{"compound": "CaPd₄Si₂", "space_group": "No. 136", "method": "r2SCAN meta-GGA", "total magnetic moment per atom [μ_B/atom]": 0.00}
{"compound": "Sr₂SF₂", "space_group": "No. 164", "method": "r2SCAN meta-GGA", "total magnetic moment per atom [μ_B/atom]": 0.00}
{"compound": "YInS₃", "space_group": "No. 11", "method": "HSE06 hybrid DFT", "total magnetic moment per atom [μ_B/atom]": 0.00}
{"compound": "Ag₈Cd", "space_group": "No. 139", "method": "r2SCAN meta-GGA", "total magnetic moment per atom [μ_B/atom]": 0.00}
{"compound": "Mg(ClO₄)₂", "space_group": "No. 14", "method": "r²SCAN+rVV10", "total magnetic moment per atom [μ_B/atom]": 0.00}
{"compound": "GdFeO3", "space_group": "Pnma", "lab value": "saturation moment per atom 0.0098 μB (orthoferrite, in a saturating field, weak ferromagnetic moment of canted antiferromagnet)", "method": "r²SCAN+U", "remark": "the magnetic order is undecided", "total magnetic moment per atom [μ_B/atom]": 0.00}
{"compound": "Zr3AlC2 MAX phase", "space_group": "P63/mmc", "method": "r2SCAN meta-GGA", "total magnetic moment per atom [μ_B/atom]": 0.00}
{"compound": "Mg2VO3", "space_group": "Immm", "method": "r²SCAN+U", "total magnetic moment per atom [μ_B/atom]": 0.00}
{"compound": "InHf₄N₃", "space_group": "No. 160", "method": "r2SCAN meta-GGA", "total magnetic moment per atom [μ_B/atom]": 0.00}
{"compound": "Tb₂NiSi₂", "space_group": "No. 12", "method": "r2SCAN meta-GGA", "remark": "4f moments left out", "total magnetic moment per atom [μ_B/atom]": 0.00}
{"compound": "Ba₃Y₂Cu₂PtO₁₀", "space_group": "No. 12", "method": "r²SCAN+U", "total magnetic moment per atom [μ_B/atom]": 0.00}
{"compound": "ordered Mg₀.₅Cd₀.₅Te₀.₂₅S₀.₇₅", "space_group": "No. 5", "method": "HSEsol", "total magnetic moment per atom [μ_B/atom]": 0.00}
{"compound": "Gd₆FeBi₂", "space_group": "No. 189", "method": "r2SCAN meta-GGA", "total magnetic moment per atom [μ_B/atom]": 5.12}
{"compound": "AgMn(PO₄)₂", "space_group": "No. 14", "method": "r²SCAN+U", "total magnetic moment per atom [μ_B/atom]": 0.00}
{"compound": "LiAg₃O₂", "space_group": "No. 72", "method": "r2SCAN meta-GGA", "total magnetic moment per atom [μ_B/atom]": 0.00}
{"compound": "NdMo6Te8", "space_group": "R-3", "method": "r²SCAN+rVV10", "remark": "4f moments left out", "total magnetic moment per atom [μ_B/atom]": 0.00}